DFT results

1. V6SiSb in Pm-3: r²SCAN reflectance (λ = 450 nm) 58 %, reflectance (λ = 550 nm) 59 %, reflectance (λ = 633 nm) 63 %, reflectance (λ = 650 nm) 63 %
2. W3PaRb2O12 in R-3m: r²SCAN net magnetic moment μ 0.0 μB/atom
3. Zn2Ba2P2O in C2/m: r²SCAN C11 123 GPa, C12 23.5 GPa, C13 37.3 GPa, C22 144 GPa, C23 41.3 GPa, C33 87.1 GPa
4. LaInO3 in P21/m: r²SCAN distance to the convex hull 82 meV atom⁻¹, crystal binding energy relative to isolated atoms 5.69 eV atom⁻¹, theoretical density 6.14 g/cm³